Q: What does PET-OMat-S (machine-learned potential) give for the (010) facet of Al4CuNi2 (Amm2, No. 38) (5.5 Å thick) (remark: doubtful: the cells may differ in a second way, such as a distortion that only some of them made, so their differences needn't come from the stated change)?
A: The surface formation energy is 1.62 J m⁻².